First-principles data

* rhombohedral BiI₃, 2D sheet, 2L: PBE+D3(BJ) conduction band minimum below the vacuum level 3.93 eV
* Ga₅AlP₃As₃ (Pmm2), neutral As vacancy (V_{As}) (site 3 of 3), 24-atom cell, chemical potentials of the pure elements: MACE-MPA-0+D3(BJ) (machine-learned potential) formation energy E_f 2.68 eV